First-principles data

Compound & System & Functional & Remark & Result \\
\hline
fluorinated m-HfO$_2$($\bar{1}$11) slab with 18.3 F atoms per nm² of surface & F atom (bonded to W; F-W 1.82 Å) of intact adsorbed WF6, coverage 0.76 × 10¹⁴ cm⁻² & PBEsol ΔSCF on r²SCAN+rVV10 geometries & not checked against measurements; the surface is metastable, as it has a lower form; a bond of the surface opens; less sure, as electrons probably drifted into a level that the hole pulls down & core-level F 1s binding-energy shift (relative to F bonded to W in gaseous WF6) 0.36 eV \\
ZnO(0001) (wurtzite, hydroxylated, 5.6 bridging OH/nm²) & F atom (bonded to 2 Zn of the surface) of reacted NF3 (split into NO (with O from the slab, on O) and 3 × F (on Zn)), coverage 0.92 × 10¹⁴ cm⁻² & PBEsol ΔSCF on r²SCAN+rVV10 geometries & not checked against measurements; the slab has an unscreened polarization field; other products may be lower & core-level F 1s binding-energy shift (relative to F bonded to N in gaseous NF3) -8.10 eV \\
hydroxylated β-Ga2O3(010), with 5.8 terminal OH and 5.8 bridging OH per nm² & F atom (bonded to Mo, and to Ga of the surface; one of 3 alike) of intact adsorbed MoF6, coverage 0.73 per nm² & PBEsol ΔSCF on r²SCAN+rVV10 geometries & not checked against measurements; at best metastable, as a reacted form is lower; a bond of the surface opens & core-level F 1s binding-energy shift (relative to F bonded to Mo in gaseous MoF6) -2.70 eV \\
Si(100)(2×1) with 0.5 ML OH and 0.5 ML H paired on each dimer, with OH confined to one side of the row & F atom (in a molecule with no bond to the surface; bonded to Cl; accepting an H bond from O; one of 2 alike) of intact adsorbed ClF3, coverage 0.85 × 10¹⁴ cm⁻² & PBEsol ΔSCF on r²SCAN+rVV10 geometries & not checked against measurements; the surface is metastable, as it has a lower form; at best metastable, as a reacted form is lower; less sure, as electrons probably drifted into a level that the hole pulls down & core-level F 1s binding-energy shift (relative to F bonded to Cl in gaseous ClF3, F-Cl 1.71 Å) -3.70 eV \\
bare NiAl(110) & F atom (bonded to Al of the surface; one of 2 alike) of reacted ClF3 (split into Cl (on Al and Ni) and 3 × F (on Al)), coverage 1.08 per nm² & RPBE ΔSCF on r²SCAN+rVV10 geometries & not checked against measurements; other products may be lower & core-level F 1s binding-energy shift (relative to F bonded to Cl in gaseous ClF3, a mean over 3 such atoms, after adding the adsorbate-free surface's work function) -5.08 eV \\
(101) face of alpha-cristobalite (SiO$_2$) bearing 4.9 silicon-bonded CH$_3$ groups per square nanometer & F atom (in ClF, which has no bond to the surface; bonded to Cl) of reacted ClF3 (split into ClF (with no bond to the surface), CH3F (with CH3 from the slab, with no bond to the surface) and F (on Si)), coverage 0.61 × 10¹⁴ cm⁻² & PBEsol ΔSCF on r²SCAN+rVV10 geometries & not checked against measurements; other products may be lower; less sure, as electrons probably drifted into a level that the hole pulls down & core-level F 1s binding-energy shift (relative to F bonded to Cl in gaseous ClF3, a mean over 3 such atoms) -1.20 eV \\
bare anatase TiO2(101) & F atom (bonded to H, and to Ti of the surface; donating an H bond to O) of intact adsorbed HF, coverage 0.86 per nm² & r²SCAN ΔSCF on r²SCAN+rVV10 geometries & not checked against measurements & core-level F 1s binding-energy shift (relative to F bonded to H in gaseous HF) -1.77 eV; initial-state part of the F 1s shift (relative to F bonded to H in gaseous HF) 0.89 eV; final-state (screening) part of the F 1s shift (relative to F bonded to H in gaseous HF) -2.66 eV \\
bare m-ZrO$_2$($\bar{1}$11) surface & F atom (bonded to W; F-W 1.85 Å) of intact adsorbed WF6, coverage 0.75 × 10¹⁴ cm⁻² & r²SCAN ΔSCF on r²SCAN+rVV10 geometries & not checked against measurements; at best metastable, as a reacted form is lower; less sure, as electrons probably drifted into a level that the hole pulls down & core-level F 1s binding-energy shift (relative to F bonded to W in gaseous WF6) -2.82 eV; final-state (screening) part of the F 1s shift (relative to F bonded to W in gaseous WF6) -1.38 eV \\